DFT-LDA run on SnGe₃Pb₈ (space group P3m1, no. 156) finished: cell volume per atom = 35.3 Å³ per atom
HSE06 hybrid DFT run on Hf₂Ge (space group I4/mcm, no. 140), +4.5% [001]/[110] shear strain finished: lowest Γ-point phonon frequency excluding acoustic modes (imaginary reported as negative) = 78.49 1/cm
HSE06 hybrid DFT run on Mo3Rh (space group Fm-3m) finished: computed bandgap energy = 0.00 eV
MACE-MPA-0 (machine-learned potential) run on Mn₂SrBa₂O₈ (space group R3̄m, no. 166), (0001) biaxial strain, ε∥ = +1.5%, ε⊥ = 0 (remark: without LO-TO splitting) finished: highest Γ-point phonon frequency = 831 1/cm
DFT-LDA run on InLaO₃ (space group P6₃/mmc, no. 194) finished: computed bandgap energy = 2.29 eV
DFT-LDA run on Hf₂CN₄ (space group P3̄m1, no. 164), -2% uniaxial deformation along [0001] finished: cell volume per atom = 11.7 Å³ per atom
DFT (PBEsol) run on RbCl (space group R3m, no. 160) finished: computed Eg (direct) = 4.748 eV [observed: RbCl (Fm-3m): band gap = 8.3 eV]
HSE06 hybrid DFT run on Si3O4 (space group P21/c) finished: computed Eg (direct) = 1.409 eV
DFT (PBEsol) run on Cs2Li3I5 (space group C2/m), at 4 GPa finished: computed bandgap energy = 3.52 eV
DFT-LDA run on Ag2HSeI (space group P21/m) (remark: doubtful: it includes the strain energy of another functional's geometry) finished: formation energy = -0.15 eV atom⁻¹
mTASK run on Hg₂PbMgS₄ (space group Cm, no. 8) finished: computed bandgap energy = 1.08 eV
AM05 run on ZrNbAl6 (space group C2/m) finished: formation energy = -0.45 eV atom⁻¹
r2SCAN meta-GGA run on Tl₂ZnSe₄ (space group I4̄2m, no. 121) finished: computed Eg (direct) = 0.369 eV
HSE06 hybrid DFT run on CdMg₃O₄ (space group C2/m, no. 12), lattice fixed to that of Mg₃ZnO₄ finished: computed bandgap energy = 4.60 eV
HSE06 hybrid DFT run on ZrHfCO (space group R3m, no. 160) finished: formation energy = -1.83 eV atom⁻¹
revM06 run on Al2S2Se (space group Immm) finished: computed Eg (direct) = 3.895 eV